DFT results

Formula; Space group; Functional; Volume at 300 K with vibrations by r2SCAN [Å³ per atom]
Mo2GaB2; Pmmn; r2SCAN, at 300 K with vibrations; 11.17
Ca2MgTeO6; P21/c; r2SCAN, at 300 K with vibrations; 11.83
tetragonal ZnCs2Te2; P42/mcm, #132; r2SCAN+rVV10, at 300 K with vibrations; 42.47
Hf4In3C2; P-6m2; r2SCAN, at 300 K with vibrations; 18.77
cubic Co2MnNb; Fm-3m, #225; r2SCAN, at 300 K with vibrations; 13.36
hexagonal Ta4AgS8; P63/mmc, #194; r2SCAN, at 300 K with vibrations; 20.29
GdAsO4; I41/amd; r2SCAN, at 300 K with vibrations; 13.66
rhombohedral Y2Ba3O6; R-3c, #167; r2SCAN, at 300 K with vibrations; 18.14